Computed values

| compound | symmetry | functional | remark | top zone-centre optical mode [cm⁻¹] |
|---|---|---|---|---|
| SrCa₂Al₂As₄ | #12 | PET-OMat-S (machine-learned potential) | without LO-TO splitting | 362 |
| Lu3TaO7 | C2221 | r2SCAN | without LO-TO splitting | 912 |